Simulation summary

Ag3ZnO2 (space group P63/mmc) / DFT (r2SCAN) / atomic volume: 13.1 A^3/atom
NiCoSe4 (space group P2/m) / DFT (r2SCAN) / atomic volume: 18.4 A^3/atom